Computed values

The (010) surface of Fe2P2O7 (P21/c) (9.8 Å film) was studied in GAM, where its ionization potential equals 4.3 eV. Within vdW-DF, a sheet of ZrSSe (P2/m) (2 layers) is found to have an ionization potential of 5.9 eV. orthorhombic ZrGd<sub>2</sub>O<sub>5</sub>(001) (Cmcm) (thickness t = 10.9 Å) was studied in DFT (PBEsol), where its ionization potential equals 3.9 eV. Within DFT (PBEsol), the (010) surface of Y2ScAlN4 (C2/m) (4.9 Å film) is found to have an ionization potential of 3.3 eV. Within r2SCAN+D3(BJ), the (110) surface of Sn5S6 (C2/m) (11.8 Å film) (remark: doubtful: the cells may differ in a second way, such as a distortion that only some of them made, so their differences needn't come from the stated change) is found to have an ionization potential of 5.2 eV. hexagonal RuBa<sub>3</sub>N<sub>3</sub>(0001) (P6<sub>3</sub>/m) (thickness t = 10.9 Å) was studied in HISS, where its ionization potential equals 2.3 eV. Within BEEF-vdW, rhombohedral KBS<sub>2</sub>(11-20) (R-3c) (thickness t = 7.8 Å) is found to have an ionization potential of 4.3 eV. monoclinic WSrO<sub>4</sub>(010) (P2/c) (thickness t = 17.3 Å) was studied in DFT (r2SCAN), where its ionization potential equals 7.3 eV. Within mBEEF, monoclinic GaSn<sub>2</sub>CuO<sub>4</sub>(100) (C2/m) (thickness t = 5.6 Å) is found to have an ionization potential of 4.8 eV. Within r2SCAN+D3(BJ), a sheet of SbP (R3m) (1 layer) (remark: doubtful) is found to have an ionization potential of 5.5 eV. As measured, In2O3 (Ia-3) has an ionisation energy of 8.15 eV. Within DFT (PBEsol), corundum-type In<sub>2</sub>O<sub>3</sub>(0001) (thickness t = 9.7 Å) is found to have an ionization potential of 6.6 eV. The (10-10) surface of MgPb2S2Se (P-3m1) (14.0 Å film) was studied in r2SCAN+rVV10, where its ionization potential equals 4.8 eV. Within hybrid DFT (HSE06), rhombohedral CdMgS<sub>2</sub>(11-20) (R3m) (thickness t = 10.2 Å) is found to have an ionization potential of 6.7 eV. Measurements on Bi2O2Se (I4/mmm) find an ionisation energy of 5.1 eV (n-type, valence band level). Within DFT (r2SCAN), monoclinic Bi<sub>2</sub>O<sub>2</sub>Se(100) (C2/c) (thickness t = 12.4 Å) is found to have an ionization potential of 4.6 eV. Se<sub>Te</sub> (q = 0) (site 1 of 4) in a sheet of BiSbTe<sub>2</sub>Se (20 atoms/cell) was studied in PBEsol+D3(BJ) (remark: doubtful), where its ionization potential equals 5.5 eV. Within hybrid DFT (HSE06), monoclinic Ga<sub>2</sub>AsSb(100) (P2<sub>1</sub>) (thickness t = 3.8 Å) (remark: doubtful: this k-mesh is coarse for a metal) is found to have an ionization potential of 4.7 eV. Within r2SCAN+D3(BJ), an ultrathin sheet of monoclinic Sc<sub>2</sub>Sb<sub>2</sub>Se<sub>3</sub>Te<sub>3</sub> (Cm) (1L nanosheet) (remark: doubtful) is found to have an ionization potential of 5.0 eV. Within r2SCAN+D3(BJ), an ultrathin sheet of monoclinic Au<sub>3</sub>TlO<sub>6</sub> (C2/m) (1L nanosheet) is found to have an ionization potential of 6.8 eV. The (010) surface of Y6CoBr10 (P-1) (8.0 Å film) was studied in HISS, where its ionization potential equals 4.2 eV. Within DFT (r2SCAN), the (100) surface of MgBiS2Br (C2/m) (6.3 Å film) is found to have an ionization potential of 5.5 eV. Within hybrid DFT (HSE06), V<sub>Se</sub> (q = 0) (site 1 of 2) in a sheet of Mo<sub>2</sub>SSe<sub>2</sub>Te (36 atoms/cell) (remark: doubtful) is found to have an ionization potential of 5.0 eV. The (100) surface of zircon-type LuVO4 (I41/amd) (10.5 Å film) was studied in DFT (PBEsol), where its ionization potential equals 7.4 eV. tetragonal Al<sub>4</sub>InN<sub>5</sub>(100) (I-4) (thickness t = 10.6 Å) was studied in DFT (LDA), where its ionization potential equals 6.1 eV. Within TASK, defect wurtzite HC<sub>2</sub>N<sub>3</sub>(110) (thickness t = 11.6 Å) is found to have an ionization potential of 6.7 eV. Within hybrid DFT (HSE06), tetragonal GaIn<sub>3</sub>P<sub>4</sub>(100) (I-42m) (thickness t = 5.8 Å) is found to have an ionization potential of 5.6 eV. Within r2SCAN+rVV10, the (100) surface of MgPb2S3 (Immm) (7.9 Å film) is found to have an ionization potential of 4.8 eV. orthorhombic CuSbS(010) (Pnma) (thickness t = 5.9 Å) was studied in hybrid DFT (HSE06), where its ionization potential equals 5.4 eV. Within WC, the (110) surface of Ga2PBi (I-42d) (10.4 Å film) is found to have an ionization potential of 4.6 eV. Within r2SCAN+D4, an ultrathin sheet of rhombohedral AgSCO<sub>3</sub>F<sub>3</sub> (R-3) (2 monolayers) is found to have an ionization potential of 7.0 eV. orthorhombic Sr<sub>3</sub>SSe<sub>2</sub>(010) (Immm) (thickness t = 9.2 Å) was studied in v2-sregTM, where its ionization potential equals 4.6 eV. Within LAK, the (10-10) surface of NaN3 (R-3m) (8.4 Å film) is found to have an ionization potential of 4.3 eV. tetragonal HgCdS<sub>2</sub>(110) (I-42d) (thickness t = 4.1 Å) was studied in optB88-vdW, where its ionization potential equals 5.8 eV.